Q: What does ωB97M-V/SMD//B3LYP-D4 give for the third transition state in the aqueous cleavage of the Si-O bond of Si(OH)3-OH by NH2OH (by its O) (3 further explicit waters, etchant at 1 mol/L, associative path; at this point: Si-O breaks)?
A: The Wiberg bond index (WBI) for the Si-O bond to the departing group is 0.24, the net atomic charge of the silicon centre from intrinsic atomic orbitals is 1.89 e and the IAO charge q(O) of the leaving atom is -0.73 e.

Task: estimate the ωB97M-V/SMD//B3LYP-D4 result for the second transition state in the aqueous cleavage of the Si-O bond of Si(OSiH3)3-OH (a cluster model of SiO2) by water (3 further explicit waters, in pure water, associative path; at this point: H transfer).
Answer: Wiberg bond index (WBI) for the Si-O bond to the departing group 0.71, net atomic charge of the silicon centre from intrinsic atomic orbitals 1.87 e and IAO charge q(O) of the leaving atom -0.90 e